Simulation summary

When In3Ga4P6As (R3m) is calculated with PET-OMat-S (machine-learned potential) (remark: without LO-TO splitting), the highest zone-center phonon is 359 cm-1.
We ran r2SCAN on rhombohedral Na2TaBiO6 (R3) (-0.8% biaxial strain in the (0001) plane) (remark: without LO-TO splitting) and found that its highest zone-center phonon is 832 cm-1.